DFT results

Compound; Symmetry; Case; Functional; Remark; Result
tetragonal NbCo₃Si₅; I4̄m2, tetragonal; -; PET-OMat-S (machine-learned potential); -; bulk modulus 168 GPa
cubic W (tungsten); Fd3̄m, cubic; biaxially strained by +1.5% in the (001) plane; vdW-DF3-opt2; -; "mean density of states in a window of roughly ±0.2 eV centred on EF 1.308 states/eV per atom; elastic strain energy 2.582 meV atom⁻¹; avg. in-plane stress (+ = tension) 2.203 GPa"
tetragonal Pt₃AuPd₂Cu₆; I4mm, tetragonal; +3% biaxial (100) strain at constant perpendicular cell length; r2SCAN meta-GGA; doubtful: the average over energy may be far from the value at the Fermi level itself, and can even change the other way; mean density of states in a window of roughly ±0.4 eV centred on EF 0.745 states/eV per atom
trigonal BaMgAg₂V₂O₈; P3̄, trigonal; -; PET-OMat-S (machine-learned potential); -; "elastic tensor component C44 24.66 GPa; Poisson's ratio (Voigt–Reuss–Hill average) 0.344; speed of sound (longitudinal, polycrystalline) 4.786 km/s; speed of sound (shear waves, polycrystal) 2.331 km/s; Debye temperature ΘD from the average sound velocity 321.6 K"
hexagonal Co₂Sn₃; P6₃/mmc, hexagonal; -; DFT (PBEsol); -; formation energy from the elements -0.1 eV/atom
rhombohedral ordered Sc₀.₂In₀.₄Al₀.₄N; R3m, rhombohedral; R3m atomic arrangement with 40% mixed pairs; r2SCAN meta-GGA; -; energy per atom referenced to the R3m-ordered phase with 20% unlike pairs -9.036 meV atom⁻¹
Au2AlGaO4; R-3m; -; N12; -; calculated minimum direct band gap 2.138 eV
monoclinic NaAgMnTe₂; Cm, monoclinic; pressure: 1 GPa; DFT (PBEsol); -; total magnetic moment per atom 0.0 μB/atom
hexagonal CHF₃; P6₃, hexagonal; pressure: 3 GPa; SCAN; -; average electron effective mass 3.95 m_0
monoclinic BaSbAs; P2₁/m, monoclinic; +1% [001] uniaxial strain; DFT (PBEsol); -; volume per atom 31 A^3/atom
Nb3Cr3C2N4; P3m1; -; PBEsol+SOC; -; "mean density of states in a window of roughly ±0.4 eV centred on EF 0.580 states/eV per atom; largest single-site spin moment (m_max) 2.602 μB; maximum absolute local orbital moment 0.030 μB"
orthorhombic Zr₃Fe₂Cu; Cmmm, orthorhombic; -; r2SCAN meta-GGA; -; "lattice parameter a 4.542 Å; lattice constant b 13.58 Å; c lattice constant 3.154 Å; ρ_calc 7.664 g/cc; mean nearest-neighbour distance 2.730 Å"
tetragonal Hf₄Nb₄Mo; I4/mmm, tetragonal; -; r2SCAN meta-GGA; -; mean density of states in a window of roughly ±0.2 eV centred on EF 1.397 states/eV per atom
trigonal Pb₃SSe₂; P3̄m1, trigonal; +1.5% biaxial (0001) strain at constant perpendicular cell length; DFT-LDA; without LO-TO splitting; top zone-centre optical mode 196 cm-1
tetragonal MnFe₈Co₃Pt₄; P4mm, tetragonal; -; r2SCAN meta-GGA; -; "mean density of states in a window of roughly ±0.4 eV centred on EF 0.608 states/eV per atom; spin polarization near the Fermi level -31.62 %; largest single-site spin moment (m_max) 3.228 μB"
rhombohedral HfInS₂; R3̄m, rhombohedral; -; MS1; -; formation energy from the elements -1.2 eV/atom